Computed values

rhodium silicide (RhSi) in Pnma, freestanding 0.31 nm thick membrane with (010) surface orientation, made, 2 atomic layers, 300 K, current along [100] / RPBE on rescaled r²SCAN geometries (remark: not checked against measurements; very sensitive to the Fermi level) / width-normalised Sharvin conductance G_Sh/W 1.57 G₀/nm / area-normalized ballistic conductance 0.389 ×10¹⁵ S/m² / ballistic conductance per unit area relative to bulk 3.36 / ratio of electrical conductivity to that of the bulk for a common constant relaxation time 7.16
Cl-terminated Si(100)-(2×1) (one Cl per dimer atom), O atom (in C4H12HfO4; bonded to C and Hf; one of 2 alike) of reacted Hf(OMe)4 (turned into C4H12Cl2HfO4 (with Cl2 from the slab, on Si)), coverage 0.85 per nm² / HSE06 ΔSCF on r²SCAN+rVV10 geometries (remark: not checked against measurements; other products may be lower) / O 1s core-level shift with respect to O bound to C and Hf in gaseous hafnium tetramethoxide -0.34 eV
rupture of the Si–N linkage upon OH⁻ attack on Si(NHSiH3)(NH2)2–NHSiH3 (a molecular model of silicon nitride) in aqueous media, 3 further explicit waters, etchant at 1 mol/L, associative path / ωB97M-V/SMD//B3LYP-D4 (remark: this method missed its lab check) / ΔG_RC relative to isolated reactants (T = 25 °C) 29.7 kJ/mol / G(TS1) − G(separated reactants) for Si–O formation at 25 °C 58.1 kJ/mol / Gibbs free energy of the first intermediate (adduct) relative to the separated reactants at 25 °C 32.2 kJ/mol / G(TS2) − G(separated reactants) for H transfer at 25 °C 58.8 kJ/mol / relative Gibbs energy of the adduct INT2 (25 °C, separated reactants as zero) 51.2 kJ/mol / Gibbs free energy change from the separated reactants to the product complex at 25 °C -10.7 kJ/mol
dissociative electron ionisation of an isolated CHClI molecule into CHI⁺, atomic chlorine and 2 outgoing electrons / ωB97M-V//ωB97X-D3(BJ) (remark: not checked against measurements) / thermochemical onset at 0 K 12.37 eV
H⁻ + (CH3)2CHNHCH(CH2)CH3⁺ (rearranged) ion-pair channel of gas-phase HNiPr2 under electron impact, parent molecule: diisopropylamine / B2GP-PLYP-D3(BJ)//ωB97X-D3(BJ) (remark: not checked against measurements) / thermochemical onset at 0 K 7.97 eV
N solute at the Σ9 (221)[1-10] STGB in fcc Cu, interstitial, 1.3 solute atoms per nm² / PBEsol + Landauer transport (remark: the same calculation in r2SCAN missed its lab check on pure metals' clean boundaries; may not be converged) / Δγ_GB (specific resistance change from the clean GB) 0.15 fΩ m² / specific resistance (resistance × area) 0.395 fΩ m² / average electron reflection coefficient 31.1 % / Landauer conductance divided by cross-sectional area 0.7858 ×10¹⁵ S/m²
the gas-phase ion-pair formation e⁻ + ZrCl(OEt) → Zr(OEt)⁺ + Cl⁻ + e⁻ / B2GP-PLYP-D3(BJ)//ωB97X-D3(BJ) (remark: not checked against measurements; a ground state's spin is unsure) / thermochemical onset at 0 K 7.50 eV
hydroxylated wurtzite ZnO(0001), with 5.6 bridging OH per nm², reaction HfCl4 → HfCl3* + Cl*, 1.08 nm² cell / rev-vdW-DF2//r²SCAN+rVV10 (remark: not checked against measurements; the polar slab has an unscreened field) / reaction energy from the separated reactants to the adsorbed products -3.07 eV
amorphous Al2O3 film surface with an areal OH density of 7.2/nm², reaction nPrCOOH → C4H7O2* + H* (nPrCOOH = butanoic acid), 1.11 nm² cell / r²SCAN+rVV10 (remark: not checked against measurements; one patch of a glass that a learned potential made; other bonds change too; the slab has a lower form) / reaction energy from the separated reactants to the adsorbed products -1.70 eV
hexagonal La2O3 in P-3m1, N on O's site next to a vacancy of La, in its lowest form at each charge / DD-r²SCAN (remark: the supercell may bias an open shell's anisotropy; not checked against measurements) / minimum principal component of the elastic dipole tensor, charge state +1, Fermi level at the valence band maximum (positive for expansion) -3.7 eV / intermediate principal value of the force dipole tensor (elastic dipole, positive for dilation of the crystal) in the +1 charge state, E_F at the valence band top -1.3 eV / highest elastic dipole principal value for the defect with charge +1, Fermi level at the top of the valence band (expansion positive) 5.0 eV
free-standing (001) slab of tetragonal (P42/nmc) HfO2 with 6 cation layers, indexed on a 3.6 × 3.6 × 5.2 Å cell, at +1.5% biaxial strain, bare / r²SCAN+rVV10 (remark: this method missed its lab check; it may have no barrier to the lower form; only metastable) / relative change in interlayer spacing from the bulk value for cation layers 1 and 2 (layer 1 at the surface, mean of the two faces) 6.6 % / relative change in interlayer spacing from the bulk value for cation layers 2 and 3 (layer 1 at the surface, mean of the two faces) 0.0 % / relative change in interlayer spacing from the bulk value for cation layers 3 and 4 (layer 1 at the surface, mean of the two faces) 1.4 %
amorphous SiBCN with 8% H (modelled as Si28B24N54C8H10), reaction Si-N + HF → Si-F + H-N of one molecule with one Si-N bond, at one 1.83 Å bond picked for a low product, with the attacked Si bonded to 3 N and 1 C, and the leaving N to 1 B and 2 Si at angles of 97° and 127° to the bond, in the product / r²SCAN+rVV10 (remark: the glass is a bond-switching model) / attacked-Si Bader charge 3.05 e / atoms-in-molecules (AIM) net charge of the leaving nitrogen -1.95 e / partial charge (Bader) on the molecule's F -0.88 e / partial charge (Bader) on the transferred H 0.43 e
B3 aluminum antimonide, Sn incorporated on the Al sublattice, charge +1, no free-carrier scattering, 1e20 defects/cm³ / PBEsol (partly with r²SCAN force constants) + T-matrix and Boltzmann transport (remark: the same calculation in r2SCAN missed its lab check on dopants that give free carriers; the defect's scattering is probably a little low) / k_L (T = 300 K, boundary scattering length 20 nm) 4.11 W/m·K / k_L (T = 300 K, boundary scattering length 100 nm) 8.47 W/m·K / k_L (T = 300 K, boundary scattering length 1000 nm) 15.4 W/m·K
gas-phase dissociative electron attachment e⁻ + SiMe3(iBu) → SiMe3 + iBu⁻ / ωB97M-V//ωB97X-D3(BJ) (remark: not checked against measurements) / thermochemical onset at 0 K 3.81 eV
the gas-phase dissociative electron attachment e⁻ + InMe2(CH2Ph) → InMe2⁻ + CH2Ph / PBE0-D3(BJ)//ωB97X-D3(BJ) (remark: not checked against measurements) / thermochemical onset at 0 K 0.98 eV
h-BN-like Zn0.67Mg0.33O with 2.08% Ge and 2.08% compensating vacancies on the cation sublattice, constrained to be planar, stress-free, one quasi-random Zn30Mg16GeO48 cell / DFT (LDA) (remark: not checked against measurements) / lattice parameter a 3.404 angstrom / c-axis lattice parameter 4.295 angstrom